Simulation summary

Task: estimate the RPBE on rescaled r2SCAN geometries result for an unsupported (110) film with a thickness of 1.17 nm, made of cubic elemental tantalum in Im-3m, #229 (slab of 5 atomic layers, ordered Cl adlayer (6.5 atoms/nm²) on the top surface, 300 K, transport along [001]) (remark: not checked against measurements).
Answer: width-normalised ballistic conductance for a chemical potential shift of -0.2 eV 22.3 G₀/nm, width-normalised ballistic conductance for a chemical potential shift of -0.1 eV 21.5 G₀/nm, width-normalised ballistic conductance for a chemical potential shift of +0.1 eV 19.8 G₀/nm and width-normalised ballistic conductance for a chemical potential shift of +0.2 eV 19.1 G₀/nm

Task: estimate the RPBE on rescaled r2SCAN geometries result for an unsupported (10-10) film with a thickness of 1.12 nm, made of hexagonal molybdenum monophosphide in P-6m2, #187 (8 atomic planes, asymmetric terminations, P-terminated upper surface with an ordered array of 9.7 Cl adatoms per nm², 300 K, current parallel to [0001]) (remark: not checked against measurements; the adsorbed atoms are so close that they probably repel and overlap).
Answer: width-normalised ballistic conductance for a chemical potential shift of -0.2 eV 9.68 G₀/nm, width-normalised ballistic conductance for a chemical potential shift of -0.1 eV 7.61 G₀/nm, width-normalised ballistic conductance for a chemical potential shift of +0.1 eV 7.49 G₀/nm and width-normalised ballistic conductance for a chemical potential shift of +0.2 eV 7.94 G₀/nm

Q: What does r2SCAN meta-GGA give for a free-standing 2.97 nm thick (111) film of CoSi2 in Fm-3m (29 atomic layers, both faces Si-terminated and cut 1.53 Å above the next Si layer, 300 K, current along [1-21]) (remark: not checked against measurements)?
A: The ballistic conductance divided by width (Gb/W) is 28.3 G₀/nm, the ballistic conductance per unit area is 0.740 ×10¹⁵ S/m², the ballistic G/A as a fraction of the bulk value is 0.911 and the conductivity relative to bulk at the same constant relaxation time is 0.763.

Task: estimate the r2SCAN meta-GGA result for a free-standing 1.75 nm thick (100) film of CoSi in P213 (32 atomic layers, both faces Co/Si-terminated and cut 1.32 Å above the next Co/Si layer, 300 K, current along the less conductive in-plane <100> axis) (remark: not checked against measurements; magnetic here, unlike the bulk, perhaps spuriously; functionals differ widely on its moments).
Answer: ballistic conductance divided by width (Gb/W) 3.69 G₀/nm, ballistic conductance per unit area 0.163 ×10¹⁵ S/m², ballistic G/A as a fraction of the bulk value 2.48, conductivity relative to bulk at the same constant relaxation time 2.22 and relative contribution of the majority spin channel to the total ballistic conductance 36 %

Task: estimate the r2SCAN meta-GGA result for a free-standing 3.11 nm thick (111) film of Ir in Fm-3m (14 atomic layers, with 7.8 O atoms/nm² adsorbed in an ordered layer on the top face, 300 K, current along [1-21]) (remark: not checked against measurements).
Answer: ballistic conductance divided by width (Gb/W) 59.4 G₀/nm, ballistic conductance per unit area 1.48 ×10¹⁵ S/m², ballistic G/A as a fraction of the bulk value 0.743, conductivity relative to bulk at the same constant relaxation time 0.577 and G_bal/G_bal,clean along the same crystal direction 0.873

Q: What does PBEsol on rescaled r2SCAN geometries give for an unsupported (111) film with a thickness of 0.62 nm, made of cubic nickel disilicide in Fm-3m, #225 (atomic layers: 6, termination: Si on Ni (both surfaces), as-cut outer layer spacing: 0.78 Å, adsorbate: F (ordered, top surface), coverage: 8 atoms/nm², temperature: 300 K, current direction: [1-21]) (remark: not checked against measurements)?
A: The width-normalised ballistic conductance for a chemical potential shift of -0.2 eV is 7.53 G₀/nm, the width-normalised ballistic conductance for a chemical potential shift of -0.1 eV is 6.93 G₀/nm, the width-normalised ballistic conductance for a chemical potential shift of +0.1 eV is 4.03 G₀/nm and the width-normalised ballistic conductance for a chemical potential shift of +0.2 eV is 3.55 G₀/nm.

Task: estimate the RPBE on rescaled r2SCAN geometries result for a free-standing 4.03 nm thick (111) film of Ag in Fm-3m (17 atomic layers, 300 K, current along [10-1]) (remark: not checked against measurements).
Answer: width-normalised ballistic conductance for a chemical potential shift of -0.2 eV 44.4 G₀/nm, width-normalised ballistic conductance for a chemical potential shift of -0.1 eV 44.9 G₀/nm, width-normalised ballistic conductance for a chemical potential shift of +0.1 eV 45.6 G₀/nm and width-normalised ballistic conductance for a chemical potential shift of +0.2 eV 46.0 G₀/nm

Q: What does PBEsol + non-self-consistent spin-orbit coupling on rescaled r2SCAN geometries give for an unsupported (100) film with a thickness of 1.05 nm, made of cubic IrAl in Pm-3m, #221 (conduction along [011] at 300 K, 7 layers of atoms, each face ending in aluminum) (remark: not checked against measurements; run without spin, though it may be magnetic)?
A: The ballistic conductance divided by width (Gb/W) is 7.75 G₀/nm, the ballistic conductance per unit area is 0.573 ×10¹⁵ S/m², the ballistic G/A as a fraction of the bulk value is 1.87 and the conductivity relative to bulk at the same constant relaxation time is 1.11.

Q: What does RPBE on rescaled r2SCAN geometries give for an unsupported (111) film with a thickness of 0.24 nm, made of cubic scandium trialuminide in Pm-3m, #221 (1 monolayer, 300 K, transport along [10-1]) (remark: not checked against measurements)?
A: The ballistic conductance divided by width (Gb/W) is 2.47 G₀/nm, the ballistic conductance per unit area is 0.801 ×10¹⁵ S/m², the ballistic G/A as a fraction of the bulk value is 1.43 and the conductivity relative to bulk at the same constant relaxation time is 0.930.

Q: What does RPBE on rescaled r2SCAN geometries give for an unsupported (110) film with a thickness of 0.63 nm, made of cubic ruthenium monoaluminide in Pm-3m, #221 (slab of 3 atomic layers, ordered O adlayer (7.9 atoms/nm²) on the top surface, 300 K, transport along [1-10]) (remark: not checked against measurements; functionals differ widely on its moments)?
A: The ballistic conductance divided by width (Gb/W) is 6.70 G₀/nm, the ballistic conductance per unit area is 0.811 ×10¹⁵ S/m², the ballistic G/A as a fraction of the bulk value is 0.611, the conductivity relative to bulk at the same constant relaxation time is 0.347 and the G_bal/G_bal,clean along the same crystal direction is 0.927.

Task: estimate the RPBE on rescaled r2SCAN geometries result for an unsupported (110) film with a thickness of 0.99 nm, made of tetragonal copper dialuminide in I4/mcm, #140 (atomic layers: 9, termination: Al on both faces, as-cut spacing to next Al layer: 1.35 Å, temperature: 300 K, transport direction: [001]) (remark: not checked against measurements).
Answer: ballistic conductance divided by width (Gb/W) 11.7 G₀/nm, ballistic conductance per unit area 0.901 ×10¹⁵ S/m², ballistic G/A as a fraction of the bulk value 0.798 and conductivity relative to bulk at the same constant relaxation time 0.570

Q: What does PBEsol on rescaled r2SCAN geometries give for an unsupported (110) film with a thickness of 1.78 nm, made of cubic molybdenum in Im-3m, #229 (slab of 8 atomic layers, ordered H adlayer (7.1 atoms/nm²) on the top surface, 300 K, transport along [001]) (remark: not checked against measurements)?
A: The width-normalised ballistic conductance for a chemical potential shift of -0.2 eV is 26.0 G₀/nm, the width-normalised ballistic conductance for a chemical potential shift of -0.1 eV is 26.8 G₀/nm, the width-normalised ballistic conductance for a chemical potential shift of +0.1 eV is 27.0 G₀/nm and the width-normalised ballistic conductance for a chemical potential shift of +0.2 eV is 28.2 G₀/nm.

Q: What does r2SCAN meta-GGA give for an unsupported (001) film with a thickness of 1.7 nm, made of orthorhombic titanium disilicide in Fddd, #70 (a shortest and c longest, 8 atomic planes, 5.1 ordered F adatoms per nm² on the top side, I ∥ [1-10] at 300 K) (remark: not checked against measurements)?
A: The ballistic conductance divided by width (Gb/W) is 9.09 G₀/nm, the ballistic conductance per unit area is 0.413 ×10¹⁵ S/m², the ballistic G/A as a fraction of the bulk value is 0.664, the conductivity relative to bulk at the same constant relaxation time is 0.465 and the G_bal/G_bal,clean along the same crystal direction is 0.887.

Q: What does RPBE on rescaled r2SCAN geometries give for an unsupported (001) film with a thickness of 1.14 nm, made of tetragonal tantalum monophosphide in I41md, #109 (thickness: 8 atomic layers, termination: asymmetric (Ta on top), temperature: 300 K, transport axis: in-plane <100> with the higher conductance) (remark: not checked against measurements; functionals differ widely on its moments)?
A: The ballistic conductance divided by width (Gb/W) is 7.11 G₀/nm, the ballistic conductance per unit area is 0.480 ×10¹⁵ S/m², the ballistic G/A as a fraction of the bulk value is 9.52, the conductivity relative to bulk at the same constant relaxation time is 6.26 and the relative contribution of the majority spin channel to the total ballistic conductance is 56 %.

Q: What does r2SCAN meta-GGA give for an unsupported (111) film with a thickness of 1.76 nm, made of cubic elemental rhodium in Fm-3m, #225 (8 atomic layers thick, [10-1] transport direction, T = 300 K) (remark: not checked against measurements; the relaxation wasn't fully converged; magnetic here, unlike the bulk, perhaps spuriously; its moments are unsure; functionals differ widely on its moments)?
A: The width-normalised ballistic conductance for a chemical potential shift of -0.2 eV is 44.1 G₀/nm, the width-normalised ballistic conductance for a chemical potential shift of -0.1 eV is 41.7 G₀/nm, the width-normalised ballistic conductance for a chemical potential shift of +0.1 eV is 41.1 G₀/nm and the width-normalised ballistic conductance for a chemical potential shift of +0.2 eV is 40.6 G₀/nm.

Task: estimate the PBEsol + non-self-consistent spin-orbit coupling on rescaled r2SCAN geometries result for an unsupported (112) film with a thickness of 1.8 nm, made of tetragonal tantalum monoarsenide in I41md, #109 (16-atomic-layer slab, asymmetrically terminated, topmost layer Ta, 300 K, J ∥ [11-1]) (remark: not checked against measurements; functionals differ widely on its moments; run without spin, though it may be magnetic).
Answer: width-normalised ballistic conductance for a chemical potential shift of -0.2 eV 2.68 G₀/nm, width-normalised ballistic conductance for a chemical potential shift of -0.1 eV 3.69 G₀/nm, width-normalised ballistic conductance for a chemical potential shift of +0.1 eV 3.07 G₀/nm and width-normalised ballistic conductance for a chemical potential shift of +0.2 eV 2.72 G₀/nm

Task: estimate the GGA-PBEsol result for an unsupported (111) film with a thickness of 2.94 nm, made of cubic platinum in Fm-3m, #225 (13 atomic layers thick, [1-21] transport direction, T = 300 K) (remark: not checked against measurements).
Answer: width-normalised ballistic conductance for a chemical potential shift of -0.2 eV 69.7 G₀/nm, width-normalised ballistic conductance for a chemical potential shift of -0.1 eV 71.9 G₀/nm, width-normalised ballistic conductance for a chemical potential shift of +0.1 eV 57.5 G₀/nm and width-normalised ballistic conductance for a chemical potential shift of +0.2 eV 48.9 G₀/nm

Task: estimate the RPBE on rescaled r2SCAN geometries result for an unsupported (111) film with a thickness of 0.62 nm, made of cubic copper in Fm-3m, #225 (slab of 3 atomic layers, ordered N adlayer (9 atoms/nm²) on the top surface, 300 K, transport along [10-1]) (remark: not checked against measurements).
Answer: width-normalised ballistic conductance for a chemical potential shift of -0.2 eV 4.86 G₀/nm, width-normalised ballistic conductance for a chemical potential shift of -0.1 eV 5.28 G₀/nm, width-normalised ballistic conductance for a chemical potential shift of +0.1 eV 4.27 G₀/nm and width-normalised ballistic conductance for a chemical potential shift of +0.2 eV 3.83 G₀/nm

Q: What does RPBE on rescaled r2SCAN geometries give for an unsupported (111) film with a thickness of 3.02 nm, made of cubic wolfram in Im-3m, #229 (33 atomic layers thick, [10-1] transport direction, T = 300 K) (remark: not checked against measurements)?
A: The ballistic conductance divided by width (Gb/W) is 16.8 G₀/nm, the ballistic conductance per unit area is 0.428 ×10¹⁵ S/m², the ballistic G/A as a fraction of the bulk value is 0.523 and the conductivity relative to bulk at the same constant relaxation time is 0.273.

Task: estimate the RPBE on rescaled r2SCAN geometries result for a free-standing 1.86 nm thick (100) film of Au in Fm-3m (9 atomic layers, 300 K, current along [001]) (remark: not checked against measurements).
Answer: ballistic conductance divided by width (Gb/W) 19.5 G₀/nm, ballistic conductance per unit area 0.801 ×10¹⁵ S/m², ballistic G/A as a fraction of the bulk value 0.956 and conductivity relative to bulk at the same constant relaxation time 0.911

Q: What does PBEsol on rescaled r2SCAN geometries give for an unsupported (11-20) film with a thickness of 1.22 nm, made of hexagonal elemental ruthenium in P63/mmc, #194 (9 atomic layers thick, [1-100] transport direction, T = 300 K) (remark: not checked against measurements; functionals differ widely on its moments)?
A: The ballistic conductance divided by width (Gb/W) is 11.9 G₀/nm, the ballistic conductance per unit area is 0.761 ×10¹⁵ S/m², the ballistic G/A as a fraction of the bulk value is 0.537 and the conductivity relative to bulk at the same constant relaxation time is 0.209.

Q: What does PBEsol + non-self-consistent spin-orbit coupling on rescaled r2SCAN geometries give for an unsupported (10-10) film with a thickness of 0.51 nm, made of hexagonal tungsten monocarbide in P-6m2, #187 (4-atomic-layer slab, asymmetrically terminated, topmost layer C, 300 K, J ∥ [1-210]) (remark: not checked against measurements; functionals differ widely on its moments; run without spin, though it may be magnetic)?
A: The ballistic conductance divided by width (Gb/W) is 9.24 G₀/nm, the ballistic conductance per unit area is 1.42 ×10¹⁵ S/m², the ballistic G/A as a fraction of the bulk value is 4.77 and the conductivity relative to bulk at the same constant relaxation time is 4.15.

Q: What does RPBE on rescaled r2SCAN geometries give for an unsupported (001) film with a thickness of 0.59 nm, made of tetragonal niobium monoarsenide in I41md, #109 (asymmetric slab of 4 atomic layers, Nb-terminated top surface, T = 300 K, transport along the lower-conductivity in-plane <100> direction) (remark: not checked against measurements)?
A: The width-normalised ballistic conductance for a chemical potential shift of -0.2 eV is 4.68 G₀/nm, the width-normalised ballistic conductance for a chemical potential shift of -0.1 eV is 3.55 G₀/nm, the width-normalised ballistic conductance for a chemical potential shift of +0.1 eV is 2.65 G₀/nm and the width-normalised ballistic conductance for a chemical potential shift of +0.2 eV is 3.30 G₀/nm.